Calculated properties

ClGaS (P2_1/m) by r2SCAN+D3(BJ) (remark: doubtful) -> lattice constant a 5.357 Å
AsBe2Li2P (P4mm) by r2SCAN -> calculated smallest direct gap 1.875 eV
In6SSe2Te3 (P1) by r2SCAN (remark: doubtful: it includes the strain energy of another functional's geometry) -> formation energy -0.52 eV per atom
Hf3Ir2TaTi6 (R3m) by MACE-MPA-0 (machine-learned potential) -> transverse speed of sound in a polycrystal 2.373 km/s, elastic Debye temperature 303.2 K
O8Zn6Zr (Fm-3m) by r2SCAN -> density 6.318 g/cm³, mean distance to the nearest neighbour 2.121 Å, lattice constant a 8.631 Å, mean distance from the Zn site to its 6 nearest neighbours 2.159 Å
CoO3Ta (R-3) by PBEsol -> formation energy -1.89 eV per atom
Y2In2S (R-3m), +2% biaxial strain in the (0001) plane by HSE12s+SOC -> calculated band gap 0.00 eV
Cu3IrPt2 (P4/mmm) by vdW-DF2 (remark: doubtful: it includes the strain energy of another functional's geometry) -> formation energy 0.13 eV per atom
rhombohedral In2S4Zn (R3m), (0001) in-plane biaxial strain of +1.5% by r2SCAN+D3(BJ) (remark: without LO-TO splitting) -> highest zone-center phonon 368 cm⁻¹
CGe6Si (P3m1), (0001) in-plane biaxial strain of +0.75% by PBEsol -> lowest optical phonon at the zone centre (negative if imaginary) 50.75 cm⁻¹
AsSSi (P-1), ε_[100] = +2.4%, uniaxial by LDA (remark: doubtful: it relaxed to a cell whose proportions differ from the given one's by over 8%) -> volume 21.6 Å³ per atom
wolframite-type NbO4Sc by SevenNet-l3i5+D3(BJ) (machine-learned potential) -> volume 11.9 Å³ per atom